DFT results

Formula & Space group & Case & Functional & Static dielectric constant \\
\hline
HfZr₂PbO₈ & #121 & P = 5 GPa & GGA-PBEsol & 50.4 \\
Cs2Cu2Cl2IBr & Amm2 & - & r2SCAN+D4 & 6.3 \\